formula & case & method & remark & result \\
\hline
amorphous SiO2 with 4.1 OH per nm² & reaction O-H* + HfCp(NMe2)3 → O-Hf(C5H5)(NMe2)2* + HNMe2 (HfCp(NMe2)3 = (cyclopentadienyl)tris(dimethylamido)hafnium) at a full inhibitor layer of (dimethylamino)dimethyl(octyl)silane (bound by SiMe2(nOct)(NMe2) + H* → SiC10H23* + C2H7N; 2.8 per nm²), less one molecule per cell,, 1.45 nm² cell, gas at 10 Pa & transition-state theory on ωB97M-V//r2SCAN+rVV10 & not checked against measurements; an unconfirmed saddle; one patch of a glass that a learned potential made; the reference layer relaxed to a lower form; the slab has a lower form; with estimated vibrations & Arrhenius activation energy of the surface reaction starting from the adsorbed state at 250 °C 0.83 eV; decadic logarithm of the rate coefficient in s⁻¹ for reaction out of the adsorbed state at 250 °C 1.3; common logarithm of the rate coefficient for the reverse process (per second) at 250 °C 3.3; log10 γ (γ = reaction probability per collision) at 250 °C -9.3 \\
pristine W(110) & reaction Hf(OiPr)4 → Hf(OiPr)3* + OiPr* (Hf(OiPr)4 = tetraisopropoxohafnium) at a full inhibitor layer of aniline (bound by aniline → C6H6N* + ½ H2; 2.7 per nm²), less one molecule per cell,, lateral cell area: 1.48 nm² & r2SCAN+rVV10 & not checked against measurements; a lower path may exist; an unconfirmed saddle & apparent barrier (transition state vs. separated reactants) -1.35 eV; transition-state energy relative to the adsorbed state 0.13 eV; change in transition-state energy due to the inhibitor (inhibited − uninhibited, most favorable site on each) 2.13 eV \\
clean TiN(100) surface & tricarbonyl(trimethylenemethane)ruthenium adsorbed on a full inhibitor layer of 1,2-ethanedithiol (bound by ethanedithiol → C2H5S2* + ½ H2; 3.4 per nm²), lateral cell area: 1.78 nm² & r2SCAN+rVV10 & not checked against measurements; its electronic state is in doubt; the reference layer relaxed to a lower form & E$_{ads}$ of the molecule (negative = bound) -0.52 eV \\
dimerized Si(100)-(2×1) surface saturated with one H atom per dimer atom & reaction Si-H* + Ru(acac)2(CO)2 → Si-Ru(acac)(CO)2* + Hacac (Ru(acac)2(CO)2 = bis(acetylacetonato)dicarbonylruthenium), lateral cell area: 2.36 nm² & r2SCAN+rVV10 & - & d_Ru-Si (new bond, product state) 2.37 angstrom \\
bare Ru(0001) & HfCl4 adsorbed on a full inhibitor layer of 1,3-diisopropylimidazol-2-ylidene (bound by IiPr → C9H15N2* + ½ H2; 1.9 per nm²), 1.57 nm² cell & transition-state theory on optB88-vdW//r2SCAN+rVV10 & not checked against measurements; with estimated vibrations & Arrhenius activation energy of molecular desorption at 250 °C 0.49 eV; common logarithm of k$_{des}$ in s⁻¹ for the molecularly adsorbed species leaving intact at 150 °C 10.6; common logarithm of k$_{des}$ in s⁻¹ for the molecularly adsorbed species leaving intact at 250 °C 11.7; common logarithm of k$_{des}$ in s⁻¹ for the molecularly adsorbed species leaving intact at 350 °C 12.5 \\
amorphous HfO$_{2}$ with 6.7 OH/nm² after O-H* + Ru(cymene)(chd) → O-Ru(cymene)(chd·H)* & reaction Ru(cymene)(chd·H)* + H2 → Ru(chd·H)(H2)* + cymene (with the co-reactant's H-H bond parted), surface cell area 1.19 nm², p = 10 Pa & transition-state theory on ωB97M-V//r2SCAN+rVV10 & not checked against measurements; a lower path may exist; a structure isn't fully relaxed; crowded by its periodic images; one patch of a glass that a learned potential made; the saddle may be that of another motion; with estimated vibrations & log10 of the net rate per site in s⁻¹ at 150 °C, for this reaction in the absence of competing ones -11.3; log10 of the net rate per site in s⁻¹ at 250 °C, for this reaction in the absence of competing ones -8.4; log10 of the net rate per site in s⁻¹ at 350 °C, for this reaction in the absence of competing ones -6.4; log10 of the net rate per site in s⁻¹ at 450 °C, for this reaction in the absence of competing ones -4.9 \\
H-terminated Co(0001) with one H atom in every fcc hollow & reaction MoCl5 → MoCl4* + Cl*, surface cell area 0.84 nm², p = 10 Pa & transition-state theory on r2SCAN+rVV10 & this method missed its lab check on sticking probabilities; a product has no bond to the surface, and might desorb; another reaction may be faster; the saddle may be that of another motion & common logarithm of the rate coefficient for the reverse process (per second) at 250 °C 11.4 \\